First-principles data

Calculations on (Ca, Hf)-codoped w-AlN with Ca on 8.33% and Hf on 8.33% of cation sites ((0001) film at +3% biaxial strain, one quasi-random Al40Ca4Hf4N48 cell, uniform polarization reversal through the layered hexagonal structure) with PBEsol (remark: not checked against measurements) yield a switching barrier of 143.4 meV per formula unit, an energy of the reversed state relative to the start, with the dopants left in place of 9.4 meV per formula unit and a spontaneous polarization (half the charge switched along c) of 103.4 μC/cm².